Calculated properties

Compound, Space group, Functional, Cell volume per atom [Å³/atom]
Ge1 O8 Si1 Zr2, I-4, PBEsol, 10.1